First-principles data

Crystal, Space group, Method, Formation energy [eV/atom]
Au1 Li6 Sn1, #166, r2SCAN, -0.41
K1 O4 Pb1 V1, #62, r2SCAN, -2.23
Ca7 Hf1 N6, #72, r2SCAN, -1.16
Ba2 S6 Th1 U1, #14, r2SCAN+rVV10, -2.24
Al2 Ir2 Mg1 Ni1 Ti2, #115, r2SCAN, -0.78
C10H17N3O4, P21, r2SCAN+rVV10, -0.39
Rb3Pm2ErO6, C2/m, r2SCAN, -2.88
Fe2 Mn4 Sb3, #115, r2SCAN, -0.10
Ce1 Cs2 Ge2 O6, #166, r2SCAN+U, -2.37
Ni3 S3 Zr1, #148, r2SCAN, -0.87
B6 C3 Sc1 U2, #191, r2SCAN, -0.59
Al1 Pd4 V1, #123, r2SCAN, -0.52
Ag1 Pt2 Sr4, #8, r2SCAN, -0.63
Ag2 Mg2 Pd3, #166, r2SCAN, -0.37
Ba3Al2Si4, C2/m, r2SCAN, -0.45
Fe1 K3 O9 Te2, #164, r2SCAN+U, -1.53
Cu2 Fe3 O8 Se2 Sr4, #139, r2SCAN, -2.03
La5 N2 Sn2, #123, r2SCAN+rVV10, -1.19
Li2BiSbSe4, P2/m, r2SCAN, -0.76
Na2 Np1 Te3, #12, r2SCAN+rVV10, -1.17
As1 In2 Pd8, #123, r2SCAN, -0.51
Ir1 Pt2 Zn6, #12, r2SCAN, -0.37
Fe3 Ir3 Si2, #160, r2SCAN, -0.37
Al3 Rh1 Zn1, #14, r2SCAN, -0.50
Cu3 O16 P4 V1, #6, r2SCAN, -1.87
Mo2 Ru1 Se4, #2, r2SCAN, -0.68
YAu4In, Cmmm, r2SCAN, -0.57
Bi1 Nb1 Ti2, #123, r2SCAN, -0.17
Ag3 Ga5 Sr2, #72, r2SCAN, -0.37
Ba3Al2UO8, P-3m1, r2SCAN+U, -3.30
Co3 Ni2, #123, r2SCAN, 0.00
Ca4 Mn1 N4, #62, r2SCAN, -0.97